DFT results

The complex formed by an Y-for-Hf substitution and a Si-on-Hf antisite defect in zircon-type HfSiO4 (charge -1, Cs symmetry) was studied in DFT (r2SCAN), where its ⟨d(Si–O)⟩ (defect Si, 4 neighbors, 96-site cell, 1 k-point) equals 1.765 Å and its total spin moment m_spin equals 0 μ_B.
Within RPBE at r²SCAN's lattice, the complex formed by an O self-interstitial and a Si-for-La substitution in A-La2O3 (charge -1, at a 4-fold site of O, C1 but nearly Cs symmetry) (remark: the structure may be metastable in r2SCAN) is found to have an average distance between the defect Si atom and 4 neighboring O atoms of 1.675 Å.
The complex formed by a Si-for-Al substitution and a Ga-for-Al substitution in theta-Al2O3 (charge +1, C1 symmetry) was studied in PBEsol at r²SCAN's lattice, where its average distance between the defect Si atom and 4 neighboring O atoms equals 1.654 Å.